LAK on r2SCAN geometries gives an O atom (bonded to 3 Ga; 2.66 Å from the defect) at an O vacancy holding one H (charge +1; as H on metal; the missing O was bonded to 3 Ga; nearest metals Ga at 1.8 Å, Ga at 2.2 Å, Ga at 2.3 Å, Ga at 3.1 Å and Ga at 3.6 Å) in glassy Ga2O3 (remark: such values missed their lab check; a learned potential made the glass) a C_Q(¹⁷O) of 5.68 MHz.
LAK on r2SCAN geometries gives an O atom (bonded to 2 Ga and 1 Zn; 3.59 Å from the defect) at an O vacancy (charge 0; the missing O was bonded to 1 In, 1 Ga and 1 Zn; nearest metals Ga at 1.7 Å, In at 1.8 Å, Zn at 1.9 Å, Ga at 3.7 Å and In at 4.0 Å) in amorphous In-Ga-Zn-O (In:Ga:Zn = 1:2:1) (remark: such values missed their lab check; a learned potential made the glass) a C_Q(¹⁷O) of 4.58 MHz.
rev-vdW-DF2 gives ZrI3 adsorbed on Al-terminated D023-ZrAl3(110) (remark: this method missed its lab check) an adsorption energy E_ads (negative = bound) of -3.44 eV and a formation energy E_f with respect to solid zirconium and gaseous HI and H2 of -5.80 eV.
hybrid DFT (HSE06) predicts that Sb on Si's site near the interface of pseudomorphic Si0.75Ge0.25 on Si(001) (2.0 Å into the Si from interface 1, at a site bonded to 4 Si) (remark: one site in one model) has a total spin moment in charge state +1 of 0.00 μ_B, a shortest bond length of the Sb atom, to Si, charge state +1 of 2.555 Å and a q_IAO(Sb), charge state +1 of 0.30 e.
DFT (r2SCAN) gives a Ga atom (bonded to 4 O at 1.82 to 1.97 Å) in amorphous Ga-Zn oxide (Ga:Zn = 1:1) (defect-free, quenched sample 7) (remark: such values missed their lab check; a learned potential made the glass) a C_Q(⁷¹Ga) of 22.7 MHz and a η (EFG) of 0.60.
DD-r2SCAN predicts that the N_O-Sr_Hf associate in o-hafnia (Pca2_1, no. 29) (in its lowest form at each charge) (remark: its two charges lie on unlike sites or axes; not checked against measurements) has a trap level Et − Ev (1+/0) of 1.98 eV, a shift per unit pressure of the (+1/0) defect level measured from the valence band edge, ET − EV of -13 meV/GPa and a pressure coefficient of the energy separation from the (+1/0) level up to the CBM of 24 meV/GPa.
hybrid DFT (HSE06) predicts that the F_C-Ge_Si associate in 4H-silicon carbide (P6_3mc, no. 186) (in its lowest form at each charge) (remark: not checked against measurements) has a trap level Et − Ev (1+/0) of 2.88 eV, a shift per unit pressure of the (+1/0) defect level measured from the valence band edge, ET − EV of 11 meV/GPa and a pressure coefficient of the energy separation from the (+1/0) level up to the CBM of -9 meV/GPa.
hybrid DFT (HSE06) gives the B_Al-V_N associate in wurtzite aluminum nitride (P6_3mc, no. 186) (charge +2, spin 1/2, about Cs symmetry, nucleus: B with 3 N at 1.52 to 1.53 Å, part of the defect, 3.68 Å from the atom with the most spin) (remark: in a test radical the isotropic part was over 25% off the all-electron value) an A(¹¹B) principal value (smallest in magnitude) of 1.20 MHz, a principal ¹¹B hyperfine coupling constant with the second-largest absolute value of -1.23 MHz, a boron-11 HFC principal value (largest in magnitude) of -1.30 MHz and a core-polarization correction to the ¹¹B Fermi-contact hyperfine coupling of -0.01 MHz.
collision-limit rate theory on CCSD(T)//ωB97X-D3(BJ) predicts that the reaction of Zr(NH2)2F2 with NH3 to form Zr(NH2)3F and HF in the gas phase (remark: the same calculation in ωB97M-V missed its lab check on rates; no saddle was found, and the real rate may be far lower) has a common logarithm of an upper bound on the second-order rate coefficient in cm³ molecule⁻¹ s⁻¹ at 100 °C in the infinite-pressure limit of -25.2, a common logarithm of an upper bound on the second-order rate coefficient in cm³ molecule⁻¹ s⁻¹ at 200 °C in the infinite-pressure limit of -21.8, a common logarithm of an upper bound on the second-order rate coefficient in cm³ molecule⁻¹ s⁻¹ at 300 °C in the infinite-pressure limit of -19.6 and a common logarithm of an upper bound on the second-order rate coefficient in cm³ molecule⁻¹ s⁻¹ at 400 °C in the infinite-pressure limit of -18.0.
r2SCAN+rVV10 gives a single W adatom at an A step (with a square microfacet) of Os(0001) a distance to the closest Os atom at the foot of the step of 2.46 Å, a qB at the foot of the step of 0.70 e and a magnitude of the Hirshfeld spin moment at the step's foot of 0.00 μ_B.
DD-PBE0 on r2SCAN+rVV10 geometries gives rutile-structured TiO2 with 2 indium substituted for titanium and 1 missing oxygen atom per 24 formula units (lowest arrangement found, stress-free, space group P1) (remark: not checked against measurements; the rutile cell can't hold a distortion that may lower it) a calculated bandgap energy of 3.38 eV.
r2SCAN+rVV10 gives the band of the bend of CH bonded to two C and Hf (mixed with the C-C stretch of CH bonded to two C and Hf; the highest in wavenumber of 5 such; 2 modes per cell) at the reacting site after the step O-Hf(C5H5)(NMe2)(OH)* + H2O → O-Hf(C5H5)(OH)2* + HNMe2 (earlier: HfCp(NMe2)3 binds at O-H and loses NMe2 as HNMe2, then H2O replaces the grafted group's NMe2 with OH, releasing HNMe2) on (101) surface of α-cristobalite SiO2 with 4.9 Q³ silanols/nm² (1.6 nm² cell) (remark: not checked against measurements; the product may have lower forms) an out-of-plane IR intensity per cell of 0.9 km/mol.